rev-vdW-DF2 predicts that 5-layer WSe2 film, AbA–BaB–CbC–BaB–AbA stacked from the bottom (stacking written from the bottom layer up, anion sites capitalized) (remark: not checked against measurements; sensitive to the choice of valence shells) has an interlayer binding energy (per interface) of 22.79 meV/Å².
rev-vdW-DF2 predicts that Si-for-S substitution in a freestanding 1T-phase PtS2 monolayer has a most stable charge with Fermi level in mid gap of 0.00 e.
ωB97X-D3(BJ) predicts that the gas-phase oxidative addition Mo(EtCp)2 + H2O → MoH(EtCp)2(OH) has a O-H distance (broken bond, in the product) of 2.39 Å, a O-H Mayer bond order (broken bond, in the product) of 0.00, a Mo-O distance (new bond in the product) of 2.03 Å, a Mo-O Mayer bond order (new bond in the product) of 0.83, a Mo-H distance (new bond in the product) of 1.66 Å and a Mo-H Mayer bond order (new bond in the product) of 0.85.
ωB97M-V//r²SCAN+rVV10 gives AsH3 bound to hydroxylated bixbyite-phase In2O3(111), areal density of bridging OH 3.4/nm² (molecularly adsorbed at 0.56 per nm²) (remark: not checked against measurements) an adsorption energy (negative if bound) of -0.53 eV.
RPBE gives Cu diffusion along the Σ11 (113)[1-10] symmetric tilt grain boundary in fcc Rh (remark: the same calculation in r2SCAN missed its lab check) an energy of the substitutional Cu above the most stable state of Cu there of 0.00 eV, an energy of the pair of substitutional Cu and a vacancy on Rh sites above the most stable state of Cu there of 1.39 eV and an energy of the Cu interstitial or interstitialcy above the most stable state of Cu there of 2.54 eV.
HSE06 on r²SCAN geometries gives an O atom (bonded to 2 Ga and 1 Zn; 2.87 Å from the defect) at interstitial H (charge -1; as H on metal; nearest metals In at 1.8 Å, In at 2.2 Å, Zn at 2.4 Å, Ga at 3.1 Å and Ga at 3.3 Å) in amorphous InGaZnO4 (remark: such values missed their lab check; a learned potential made the glass; usually not the lowest form at this charge; includes a lasting rearrangement of the glass) a quadrupole coupling C_Q of ¹⁷O of 6.09 MHz.
RPBE on r²SCAN geometries predicts that Fe interstitial migration in TiSi2 (space group Cmcm, #63) (lattice constants a < c < b) (remark: not checked against measurements; a structure wasn't relaxed in its final electronic state) has a migration barrier (along [100]) of 3.71 eV, a upper bound on the migration barrier (within the (010) plane) of 3.77 eV, a upper bound on the migration barrier (in all three dimensions) of 3.79 eV and a solution energy at the highest saddle (against bulk Fe) of 3.71 eV.
r²SCAN on HSE06 geometries gives O_{As}-Se_{As} in GaAs (charge +1, spin 1/2, about Cs symmetry, nucleus: As with 4 Ga at 2.44 to 2.46 Å, 2.46 Å from the atom with the most spin, mean of 2 alike) (remark: this charge is never the stable one; the isotropic part lacks core polarization; in a test radical the isotropic part was over 25% off the all-electron value) an isotropic ⁷⁵As hyperfine coupling a of 114 MHz and an axial ⁷⁵As hyperfine coupling b (A∥ = a + 2b) of 27.8 MHz.
HSE06 on r²SCAN geometries gives an O atom (bonded to 3 Ga; 3.61 Å from the defect) (the lower in coupling of 2 such) at interstitial H (charge -1; as a hydroxyl; nearest metals Ga at 2.4 Å, Ga at 2.6 Å, Ga at 3.0 Å, Ga at 3.4 Å and Ga at 3.4 Å) in amorphous Ga2O3 (remark: such values missed their lab check; a learned potential made the glass; metals trap two of the electrons; includes a lasting rearrangement of the glass) a quadrupole coupling C_Q of ¹⁷O of 5.78 MHz.
DFT (r2SCAN) gives a Zn atom (bonded to 4 O; 3.85 Å from the defect) at an O vacancy (charge 0; the missing O was bonded to 3 Ga; nearest metals Ga at 1.4 Å, Ga at 1.5 Å, Ga at 2.8 Å, Ga at 3.4 Å and Ga at 3.6 Å) in amorphous Ga-Zn-O with Ga:Zn = 2:1 (remark: such values missed their lab check; a learned potential made the glass; includes a lasting rearrangement of the glass) a quadrupole coupling C_Q of ⁶⁷Zn of 13.1 MHz and a field-gradient asymmetry η of 0.38.
r²SCAN with semicore states gives an O atom (bonded to 3 In and 1 Zn at 1.96 to 2.24 Å) in amorphous In-Ga-Zn oxide (In:Ga:Zn = 1:2:1) (defect-free, quenched sample 5) (remark: such values missed their lab check; a learned potential made the glass) a quadrupole coupling C_Q of ¹⁷O of -2.05 MHz.
r²SCAN + harmonic transition-state theory predicts that C interstitial migration in Ti2AlN (space group P63/mmc, #194) (ground state C_N with the N atom pushed out, fast direction lying in (001), p(CH4) = p(H2) = 1 bar, infinite dilution, compound formation suppressed) (remark: not checked against measurements; the lowest interstitial has a host atom off its site, which may take a high barrier to reach; in the undisturbed crystal it would dissolve less, bind to vacancies more strongly and perhaps move faster; reaching this path from the most stable site may cost more; beyond the dilute limit, so only a formal value) has a log10 of the permeability in atoms/(m s) (800 °C) of 13.0.
r²SCAN+rVV10//rev-vdW-DF2 predicts that Al(CH3O) on Al-terminated ZrAl3(110) with the ZrAl₃-type (D0₂₃) structure (remark: the same calculation in rev-vdW-DF2 missed its lab check) has a formation energy (against Al(s), CH4(g), H2O(g) and H2(g)) of -0.09 eV.
G0W0@ωB97X-D3(BJ)//ωB97X-D3(BJ) predicts that gaseous GeBr (name: bromogermylidyne radical) (remark: not checked against measurements) has a binding energy of occupied level 1 (counted from the highest, with levels of like energy grouped) of 7.4 eV, a binding energy of occupied level 2 (counted from the highest, with levels of like energy grouped) of 10.9 eV, a binding energy of occupied level 3 (counted from the highest, with levels of like energy grouped) of 11.2 eV, a binding energy of occupied level 4 (counted from the highest, with levels of like energy grouped) of 15.7 eV, a binding energy of occupied level 5 (counted from the highest, with levels of like energy grouped) of 16.5 eV and a binding energy of occupied level 6 (counted from the highest, with levels of like energy grouped) of 24.0 eV.
PBEsol on r²SCAN geometries gives an K atom dissolved interstitially in amorphous HfO2 (defect charge +1, E_F at mid-gap, mean over cells (lowest-energy site in each)) (remark: not checked against measurements; a learned potential made the glass; the glass settled further in some cells; this method may prefer other sites) a solution energy (against bulk K) of -1.61 eV and a solution energy (against a free K atom) of -2.53 eV.
PBEsol ΔSCF on HSE06 geometries gives a Ge atom (bonded to 3 Si at 2.40 to 2.55 Å; 2.0 Å from the defect's centre; 7.3 Å into the Si0.75Ge0.25 from the interface) at a Ge vacancy (charge 0; 6.3 Å into the Si0.75Ge0.25 from the interface) in a stack of Si0.75Ge0.25(001)/SiO2 heterostructure with the Si0.75Ge0.25 epitaxially strained to Si (remark: atoms' shifts narrowly missed their lab check; one small model of the interface; the alloy is an ordered stand-in; not converged with the cell's size) a core-level Ge 2p binding-energy shift (relative to the same atom without the defect) of -0.32 eV and an initial-state part of the Ge 2p shift (relative to the same atom without the defect) of -0.02 eV.